Calculated properties

| Formula | Symmetry | Theory | First plasmon energy Ep (best-conducting or mean polarisation) [eV] |
|---|---|---|---|
| In2SeS | R-3m, rhombohedral | r2SCAN, for the best-conducting or the mean polarisation | 1.94 |